First-principles data

## amorphous InGaZnO4 bearing 6.9 OH groups per square nanometer, surface Ga atom (bonded to 5 O; 4.4 Å below the adsorbate-free surface's top heavy atom) beside the adsorbed product of the step O-AlMeCl* + H2O → O-AlCl(OH)* + CH4 (earlier: AlMe2Cl monomer binds at O-H and loses Me as CH4), areal coverage of 0.86 per square nanometer
PBEsol ΔSCF on r²SCAN+rVV10 geometries results
remark: its lab check passed, but had no case like this; one small patch, and a learned potential made the glass; the surface is metastable, as it has a lower form; its calibration, in a metal, may not carry over; the product may have lower forms
Ga 2p3/2 binding energy (referenced to the vacuum level of the adsorbate-free surface, calibrated to one measured line): 1121.75 eV